Simulation summary

When Sc$_{2}$GaAlN$_{4}$ (C2/m) is calculated with DFT-r2SCAN, the directionally averaged hole effective mass (harmonic mean) is 0.601 m₀. We ran MGGAC on Rb2LuSbTe4 (P2/m) (remark: doubtful) and found that its directionally averaged hole effective mass (harmonic mean) is 0.438 m₀. When BeZn$_{3}$S$_{2}$Se$_{2}$ (Amm2) is calculated with WC, the directionally averaged hole effective mass (harmonic mean) is 0.346 m₀. We ran DFT-r2SCAN on LiCu$_{3}$SSe (P3m1) and found that its directionally averaged hole effective mass (harmonic mean) is 0.620 m₀. We ran HSE03 on LaBiFeAlO6 (R3) (remark: not the ground state) and found that its directionally averaged hole effective mass (harmonic mean) is 1.788 m₀ and its maximum atom-resolved spin moment is 4.157 Bohr magnetons. When HgMg$_{3}$SeTe$_{3}$ (Amm2) is calculated with DFT-r2SCAN, the directionally averaged hole effective mass (harmonic mean) is 0.341 m₀ and the highest Γ-point phonon frequency of the simulation cell is 290.1 cm^-1. When Sr$_{2}$PbO$_{4}$ (P2$_{1}$/m) is calculated with DFT-r2SCAN (remark: doubtful), the directionally averaged hole effective mass (harmonic mean) is 3.144 m₀. We ran DFT-PBEsol on PbPo (F$\bar{4}$3m) (remark: doubtful: the gap is so narrow that the bands may be inverted) and found that its directionally averaged hole effective mass (harmonic mean) is 0.333 m₀. When LaSH (P63/mmc) is calculated with rev-vdW-DF2+U (remark: doubtful), the directionally averaged hole effective mass (harmonic mean) is 1.123 m₀. We ran HISS on SrSbAs$_{2}$ (C2/m) (remark: doubtful) and found that its directionally averaged hole effective mass (harmonic mean) is 0.790 m₀. We ran DFT-r2SCAN on Hf$_{2}$SnS$_{4}$Se$_{2}$ (Cm) and found that its directionally averaged hole effective mass (harmonic mean) is 0.967 m₀. We ran DFT-PBEsol on ordered SrI$_{0.5}$Br$_{1.5}$ (P$\bar{4}$m2) and found that its directionally averaged hole effective mass (harmonic mean) is 0.747 m₀, its arithmetic mean of the Voigt and Reuss shear moduli is 7.16 GPa, its VRH Young's modulus is 19.88 GPa, its elastic constant C$_{11}$ is 41.34 GPa and its elastic constant C$_{12}$ is 32.59 GPa.